Computed values

[LDA on r²SCAN+rVV10 geometries] a free-standing (100) film of 6 cation layers cut from brookite (Pbca) TiO2, indexed on a 9.2 × 5.4 × 5.1 Å cell, at -2% biaxial strain, bare (remark: not checked against measurements): E_surf (mean of both faces, relative to the equally strained crystal) = 1.37 J m-2, magnitude of the vacuum-level step across the film = 0.00 eV
[HSE06 + one-dimensional multiphonon theory] quartz (silica) (P3_221, no. 154), sulfur at the oxygen position next to the oxygen vacancy (SO–VO), net spin moment: 0 μB for charge 0, 1 μB for charge -1 (remark: the same atoms are lower as another defect; from an extrapolated curve; other routes probably dominate; such values missed their lab check badly, and real capture can be far faster): direct NMP electron capture cross section, 300 K, charge state 0 = 1.6e-21 cm², direct NMP electron capture cross section, 150 K, charge state 0 = 1.8e-24 cm², direct NMP electron capture cross section, 450 K, charge state 0 = 2.5e-20 cm², electron capture coefficient Cn at 300 K by direct multiphonon capture, initial charge state 0 = 2.7e-14 cm³/s, activation energy of the electron capture cross-section near 300 K, charge state 0 = 0.20 eV
[hybrid DFT (HSE06)] monoclinic hafnium oxide, carbon at the oxygen position next to the hydrogen interstitial (C_O–H_i), 3-fold Hf-coordinated O site, mean distance 2.08 Å, total magnetic moment 0 μB for q = +3 and 1 μB for q = +2, metastable configuration for q = +2 (remark: it has rearranged away from the named sites; one charge is never the lowest (negative U)): (+3/+2) charge transition level above the VBM = 4.61 eV, (+3/+2) charge transition level below the CBM = 1.11 eV
[r²SCAN+rVV10 on rescaled rev-vdW-DF2 geometries] B out-diffusion at the Pt(111) surface, 2.1 B atoms/nm², from the lowest-energy site at a depth of 2.15–4.3 Å to the lowest-energy site within 2.15 Å below the surface (remark: not checked against measurements): overall classical barrier height (ZPE excluded) = 1.37 eV